Within PBEsol, Pb3GeSe4 (space group I4/mmm) is found to have a stiffness matrix element C44 of 18.59 GPa, a ν (Hill average) of 0.262, a polycrystalline longitudinal elastic wave velocity v$_l$ of 3.547 km/s, a polycrystalline transverse sound velocity of 2.015 km/s and a Debye temperature Θ$_D$ from the average sound velocity of 222.8 K.
AlCuMgTe$_3$ (space group Cm, No. 8) was studied in PET-OMat-S+D3(BJ) (machine-learned potential), where its volume per atom equals 28.8 Å^3/atom.
RbTaCl6 (space group R-3m) was studied in HSE06 (remark: doubtful: two programs disagree under PBEsol), where its lattice constant a equals 10.00 Å.
Ti$_2$Te$_3$ (space group R-3, No. 148) ((10-10)-plane biaxial strain: -1.5%) was studied in HSE06, where its calculated VBM–CBM gap equals 0.00 eV.
Within PET-OMat-S (machine-learned potential), CuCo$_2$Ca$_2$O$_5$ (space group Amm2, No. 38) is found to have a volume per atom of 12.4 Å^3/atom.
Hf3SnSe7Te (space group P3m1) (+0.8% biaxial strain in the (0001) plane) was studied in r2SCAN+rVV10 (remark: doubtful: the average over energy may be far from the value at the Fermi level itself, and can even change the other way), where its density of states within about 0.4 eV of the Fermi energy equals 0.130 states/eV per atom.
Within PBEsol, AlYCu2 (space group Fm-3m) is found to have a bulk modulus B of 103 GPa.
Within r2SCAN, Li$_2$RbBrCl$_2$ (space group Immm, No. 71) (-1.6% uniaxial deformation along [010]) is found to have a CBM effective mass of 0.41 m_e.